DFT results

formula, symmetry, case, experiment, method, result
Mg3GeSi4N8, C2, -, -, DFT-HSE06, computed maximum gap around the Fermi energy 1.364 eV; computed energy gap between occupied and unoccupied states 0.760 eV
Mg₂SiO₄, #122, "substitutional Se on the O site (SeO), 1/24 substitution", "undoped Mg2SiO4 (forsterite, Pnma): band gap = 7.8 eV", v2-sregTM, computed maximum gap around the Fermi energy 3.104 eV; computed energy gap between occupied and unoccupied states 3.104 eV
NaAl₁₁N₁₂, #146, distant pair, -, HISS, computed maximum gap around the Fermi energy 2.851 eV; computed energy gap between occupied and unoccupied states 1.752 eV; maximum atom-resolved spin moment 0.662 Bohr magnetons
Ga2TeS, -, sheet, -, HISS, computed maximum gap around the Fermi energy 2.053 eV; computed energy gap between occupied and unoccupied states 2.053 eV